Calculated properties

MgZnSe2 (P-4m2), C on Mg's site, an ordered alloy; HSE06; nearest-neighbour C–Se distance, charge state +2 2.03 Å; off-centre displacement of the C atom at charge +2 0.02 Å; nearest-neighbour C–Se distance, charge state +1 1.93 Å; off-centre displacement of the C atom at charge +1 0.61 Å; nearest-neighbour C–Se distance, charge state 0 1.68 Å; off-centre displacement of the C atom at charge 0 2.58 Å